We ran DFT-PBEsol on a Mo substitutional on Fe in FeIr3 in Pm-3m (25% Mo) (remark: doubtful) and found that its ΔV/V (per-atom volumes) is 4.430 %.
When a Hf substitutional on W in WO3 in P4/nmm (25% Hf) is calculated with DFT-r2SCAN (remark: doubtful), the ΔV/V (per-atom volumes) is 5.059 %.
When O substituting for F (site 2 of 3) in Na3NiF6 in P21/c (1 in 24) is calculated with DFT-HSE06, the ΔV/V (per-atom volumes) is 0.115 %.
When Fe substituting for Co in BaCo2F6 in P-31m (1 in 6) is calculated with DFT-r2SCAN, the ΔV/V (per-atom volumes) is 0.244 %.
When Cd substituting for In in Y3Rh2AuIn3 in P-62m (11.1% Cd) is calculated with DFT-r2SCAN, the ΔV/V (per-atom volumes) is -0.009 %.
We ran DFT-r2SCAN on a Ta substitutional in Al (1.85% Ta) and found that its ΔV/V (per-atom volumes) is 0.188 %.
We ran DFT-r2SCAN on an Ag substitutional on Ni (site 3 of 3) in Pt6Ni5Si in C2/m (1 in 15) (remark: doubtful: the run may have ended in a false, metastable or unconverged electronic or spin state) and found that its ΔV/V (per-atom volumes) is 1.946 %.
When a Nb substitutional on Te (6-fold site) in β-As2Te3 (1 in 21) is calculated with r2SCAN+D3(BJ) (remark: doubtful: the k-mesh, or the interpolation on it, may be too coarse), the ΔV/V (per-atom volumes) is -1.198 %.
We ran DFT-r2SCAN on a Nb substitutional in 2H-Ag (6.25% Nb) (remark: doubtful: the differences between the cells may be largely numerical noise or rounding) and found that its ΔV/V (per-atom volumes) is 0.129 %.
We ran DFT-PBEsol on Te substituting for V in CaV2O6 in C2/m (25% Te) (remark: doubtful) and found that its ΔV/V (per-atom volumes) is 1.046 %.
When a Mn substitutional on Ti in Ti2TaSn in P4_2/mmc (1 in 16) is calculated with DFT-r2SCAN (remark: doubtful: the cells may be in different spin or electronic states, so their differences needn't come from the stated change), the ΔV/V (per-atom volumes) is 0.102 %.
We ran r2SCAN+D3(BJ) on Sn substituting for I in IOF3 in P212121 (25% Sn) (remark: doubtful) and found that its ΔV/V (per-atom volumes) is -3.651 %.